EuWO4 (I41/a) by r2SCAN => electron effective mass m* 2.10 m_e
Mn4AuGaC2 (P-6m2) by r2SCAN + spin-orbit coupling => magnetic anisotropy constant K -0.91 MJ/m³, magnetic anisotropy energy (MAE) -0.13 meV per magnetic atom
VNi14In (P4/mmm) by r2SCAN + spin-orbit coupling => orbital moment μL of V for spins parallel to the c axis -0.018 Bohr magnetons, μ_orb of V (spins ∥ a) -0.008 Bohr magnetons
Ba3CuPtO6 (C2/c) by r2SCAN+U => mean atomic volume 16 Å³/atom
Sr2Au5Ge (I4mm) by r2SCAN => Fermi-level DOS projected onto Sr 4d orbitals (per eV per Sr atom) 0.25, Fermi-level DOS projected onto Au 5d orbitals (per eV per Au atom) 0.059, Fermi-level DOS projected onto Ge 4s orbitals (per eV per Ge atom) 0.076, Fermi-level DOS projected onto Ge 4p orbitals (per eV per Ge atom) 0.38
Fe2Pt3Zn (P4/mmm) by r2SCAN => Fe-site μ_spin magnitude (incl. SOC) 3.33 Bohr magnetons, total ms (with SOC) 7.32 μB per formula unit
Ba2MnTe3 (Cmcm) by r2SCAN => mean Mn spin magnetic moment including the spin polarization it induces 4.93 Bohr magnetons
CaCuIn6 (P4/mmm) by r2SCAN => Re εr at 633 nm wavelength -14, dielectric loss factor ε″ at 633 nm wavelength 30
Sr2RhIrO6 (C2/m), Mössbauer signal from 193Ir nuclei by r2SCAN => iridium isomer shift referenced to metallic iridium -0.48 mm/s
CaV4O4(PO4)4 (P-1) by HSE06 => max. abs. magnetic moment per V atom (within atomic spheres) 0.77 Bohr magnetons
RbV(SO4)2 (R-3) by r2SCAN+U => density-of-states mass of conduction electrons 4.7 m_e, NC (300 K) 2.5e+20 per cm³, energy distance to the next-lowest conduction band with the same spin orientation 2.00 eV, energy offset to the CBM of the other spin channel 1.30 eV, hole eff. mass 6.0 m_e, valence band DOS mass 8.9 m_e
Nb2VRu5 (Pbam) by r2SCAN => ε″ (interband, 0.5 eV) 71, ε″ (interband, 0.75 eV) 56, ε″ (interband, 1 eV) 45, ε″ (interband, 1.25 eV) 35, ε″ (interband, 1.5 eV) 35, ε″ (interband, 2 eV) 39
Li2AgAlF6 (R3) by r2SCAN => Al–F nearest-neighbor distance 1.80 Å, Li–F nearest-neighbor distance 1.86 Å, Ag–F nearest-neighbor distance 2.34 Å
ScZrRu (Cmcm) by r2SCAN => volume-normalised absorption cross-section of a small spherical particle in water over 400–700 nm 13 μm²/μm³, volume-normalised absorption cross-section of a small spherical particle in water over 700–1350 nm 4.5 μm²/μm³
PdZn3Al12 (P4/mmm) by r2SCAN => resistivity–mean free path product along the worst axis 10.1 ×10⁻¹⁶ Ω m²
KLiCdO2 (C2/m) by r2SCAN shifted to the HSE06 gap => calculated absorption onset relative to the band gap 0.06 eV, absorption threshold for vertical transitions at α = 10 μm⁻¹ 3.47 eV, direct contribution to the absorption coefficient at 589 nm 0.00 per μm, ideal PCE at 0.5 μm absorber thickness (direct transitions only) 8.7 %